First-principles data

Formula  System  Theory  Remark  Result
a-Ta2O5 (4.7 OH/nm²)  tetrakis(ethylmethylamido)hafnium adsorbed, 1.27 nm² cell  transition-state theory on r²SCAN+rVV10  not checked against measurements; crowded by its periodic images; one patch of a glass that a learned potential made; the slab has a lower form  activation energy for molecular desorption from the Arrhenius equation at 250 °C 1.96 eV; log10 of the prefactor of molecular desorption in s⁻¹ at 250 °C 22.3; base-10 logarithm of the rate constant for desorption of the intact molecule in s⁻¹ at 150 °C -1.1; base-10 logarithm of the rate constant for desorption of the intact molecule in s⁻¹ at 250 °C 3.4; base-10 logarithm of the rate constant for desorption of the intact molecule in s⁻¹ at 350 °C 6.4; base-10 logarithm of the rate constant for desorption of the intact molecule in s⁻¹ at 450 °C 8.6
TiO2 (amorphous, 4.1 OH/nm²) with the adsorbate from Ru(dmbd)(CO)3 → Ru(dmbd)(CO)2* + CO  H2 adsorbed, 1.46 nm² cell  transition-state theory on r²SCAN+rVV10  not checked against measurements; one patch of a glass that a learned potential made  activation energy for molecular desorption from the Arrhenius equation at 250 °C 0.16 eV; log10 of the prefactor of molecular desorption in s⁻¹ at 250 °C 13.5; base-10 logarithm of the rate constant for desorption of the intact molecule in s⁻¹ at 150 °C 11.6; base-10 logarithm of the rate constant for desorption of the intact molecule in s⁻¹ at 250 °C 12.0; base-10 logarithm of the rate constant for desorption of the intact molecule in s⁻¹ at 350 °C 12.3; base-10 logarithm of the rate constant for desorption of the intact molecule in s⁻¹ at 450 °C 12.4
amorphous HfO2 with 6.7 OH per nm²  tetrakis(dimethylamido)hafnium adsorbed on a full inhibitor layer of hexanethiol (bound by HexSH + OH* → C6H13S* + H2O; 4.2 per nm²), less one molecule per cell,, 1.19 nm² cell  transition-state theory on ωB97M-V//r²SCAN+rVV10  not checked against measurements; one patch of a glass that a learned potential made; the reference layer relaxed to a lower form; with estimated vibrations  activation energy for molecular desorption from the Arrhenius equation at 250 °C 0.80 eV; base-10 logarithm of the rate constant for desorption of the intact molecule in s⁻¹ at 150 °C 9.6; base-10 logarithm of the rate constant for desorption of the intact molecule in s⁻¹ at 250 °C 11.4; base-10 logarithm of the rate constant for desorption of the intact molecule in s⁻¹ at 350 °C 12.6
amorphous Al2O3 with 7.2 OH per nm²  GaCl3 adsorbed on a full inhibitor layer of (dimethylamino)trimethylsilane (bound by SiMe3(NMe2) + H* → SiC3H9* + C2H7N; 2.7 per nm²), less one molecule per cell,, 1.11 nm² cell  transition-state theory on r²SCAN+rVV10  not checked against measurements; one patch of a glass that a learned potential made; the slab has a lower form; with estimated vibrations  activation energy for molecular desorption from the Arrhenius equation at 250 °C 2.08 eV; log10 of the prefactor of molecular desorption in s⁻¹ at 250 °C 18.5; base-10 logarithm of the rate constant for desorption of the intact molecule in s⁻¹ at 150 °C -6.3; base-10 logarithm of the rate constant for desorption of the intact molecule in s⁻¹ at 250 °C -1.5; base-10 logarithm of the rate constant for desorption of the intact molecule in s⁻¹ at 350 °C 1.7
bare W(110)  MoOCl4 adsorbed on a full inhibitor layer of acetylacetone (enol) (bound by Hacac → C5H7O2* + ½ H2; 2.7 per nm²), 1.48 nm² cell  transition-state theory on rev-vdW-DF2//r²SCAN+rVV10  not checked against measurements; each molecule is taken to wait as the bound ion; the adsorbed precursor is ionized, so this holds only at about one per cell; with estimated vibrations  activation energy for molecular desorption from the Arrhenius equation at 400 °C 1.28 eV; base-10 logarithm of the rate constant for desorption of the intact molecule in s⁻¹ at 250 °C 4.2; base-10 logarithm of the rate constant for desorption of the intact molecule in s⁻¹ at 400 °C 7.0; base-10 logarithm of the rate constant for desorption of the intact molecule in s⁻¹ at 550 °C 8.7
methylated amorphous SiO2 (a model of SiOCH), with 2.8 Si-CH3 and 1.4 OH per nm²  (ethylcyclopentadienyl)(pyrrolyl)ruthenium adsorbed on a full inhibitor layer of (dimethylamino)trimethylsilane (bound by SiMe3(NMe2) + H* → SiC3H9* + C2H7N; 0.7 per nm²), 1.45 nm² cell  transition-state theory on HSE06-D3(BJ)//r²SCAN+rVV10  not checked against measurements; one patch of a glass that a learned potential made; the slab may have a lower form; with estimated vibrations  activation energy for molecular desorption from the Arrhenius equation at 250 °C 0.64 eV; base-10 logarithm of the rate constant for desorption of the intact molecule in s⁻¹ at 150 °C 10.3; base-10 logarithm of the rate constant for desorption of the intact molecule in s⁻¹ at 250 °C 11.8; base-10 logarithm of the rate constant for desorption of the intact molecule in s⁻¹ at 350 °C 12.8
clean Ru(0001)  tetrakis(dimethylamido)titanium adsorbed, 1.01 nm² cell  transition-state theory on rev-vdW-DF2//r²SCAN+rVV10  this method missed its lab check on desorption; crowded by its periodic images  activation energy for molecular desorption from the Arrhenius equation at 250 °C 3.00 eV; base-10 logarithm of the rate constant for desorption of the intact molecule in s⁻¹ at 150 °C -12.0; base-10 logarithm of the rate constant for desorption of the intact molecule in s⁻¹ at 250 °C -5.1; base-10 logarithm of the rate constant for desorption of the intact molecule in s⁻¹ at 350 °C -0.5; base-10 logarithm of the rate constant for desorption of the intact molecule in s⁻¹ at 450 °C 2.8
bare TiN(100)  diethyl disulfide adsorbed, 1.16 nm² cell  transition-state theory on r²SCAN+rVV10  not checked against measurements  activation energy for molecular desorption from the Arrhenius equation at 250 °C 0.99 eV; log10 of the prefactor of molecular desorption in s⁻¹ at 250 °C 17.3; base-10 logarithm of the rate constant for desorption of the intact molecule in s⁻¹ at 150 °C 5.4; base-10 logarithm of the rate constant for desorption of the intact molecule in s⁻¹ at 250 °C 7.7; base-10 logarithm of the rate constant for desorption of the intact molecule in s⁻¹ at 350 °C 9.2; base-10 logarithm of the rate constant for desorption of the intact molecule in s⁻¹ at 450 °C 10.3
amorphous Si3N4 film surface with NH2 and NH site densities of 4.3 and 4.3 nm⁻², respectively  MoCl5 adsorbed on a full inhibitor layer of HCOOH (bound by HCOOH + NH2* → CHO2* + NH3; 4.3 per nm²), less one molecule per cell,, 1.16 nm² cell  transition-state theory on r²SCAN+rVV10  not checked against measurements; one patch of a glass that a learned potential made; the slab has a lower form; with estimated vibrations  activation energy for molecular desorption from the Arrhenius equation at 400 °C 1.28 eV; log10 of the prefactor of molecular desorption in s⁻¹ at 400 °C 17.6; base-10 logarithm of the rate constant for desorption of the intact molecule in s⁻¹ at 250 °C 5.3; base-10 logarithm of the rate constant for desorption of the intact molecule in s⁻¹ at 400 °C 8.1; base-10 logarithm of the rate constant for desorption of the intact molecule in s⁻¹ at 550 °C 9.8
bare Mo(110)  MoCl5 adsorbed on a full inhibitor layer of trimethylamine (bound by NMe3 → C3H8N* + ½ H2; 3.3 per nm²), less one molecule per cell,, 1.54 nm² cell  transition-state theory on optB88-vdW//r²SCAN+rVV10  not checked against measurements; with estimated vibrations  activation energy for molecular desorption from the Arrhenius equation at 400 °C 5.22 eV; base-10 logarithm of the rate constant for desorption of the intact molecule in s⁻¹ at 250 °C -32.2; base-10 logarithm of the rate constant for desorption of the intact molecule in s⁻¹ at 400 °C -21.0; base-10 logarithm of the rate constant for desorption of the intact molecule in s⁻¹ at 550 °C -13.9
bare C54-TiSi2(001)  MoCl5 adsorbed on a full inhibitor layer of aniline (bound by aniline → C6H6N* + H*; 4.5 per nm²), less one molecule per cell,, 1.57 nm² cell  transition-state theory on rev-vdW-DF2//r²SCAN+rVV10  not checked against measurements; the slab has a lower form; with estimated vibrations  activation energy for molecular desorption from the Arrhenius equation at 400 °C 1.80 eV; base-10 logarithm of the rate constant for desorption of the intact molecule in s⁻¹ at 250 °C 2.0; base-10 logarithm of the rate constant for desorption of the intact molecule in s⁻¹ at 400 °C 5.9; base-10 logarithm of the rate constant for desorption of the intact molecule in s⁻¹ at 550 °C 8.3